DFT results

formula, space group, case, theory, remark, M_tot per cell [Bohr magnetons], maximum spin magnetic moment on a single atom [Bohr magnetons]
orthorhombic rubidium cobalt nickel sulfide Rb₂Co₂NiS₄, No. 69, "substitutional Pd on the Ni site, substituted fraction x = 1/4", r²SCAN+rVV10, -, 8, 1.039
monoclinic zinc nitride ZnN₆, No. 5, "substitutional Tl on the Zn site, substituted fraction x = 1/4", SCAN+rVV10, -, 0.999, 0.235
tetragonal lithium thallium iodide Li₂TlI₃, No. 115, "substitutional Hg on the Tl site, substituted fraction x = 1/4", optB86b-vdW, doubtful, 0.332, 0.070
stephanite (Ag₅S₄Sb), -, "substitutional Ti on the Sb site, substituted fraction x = 1/4", TASK, -, 1, 0.836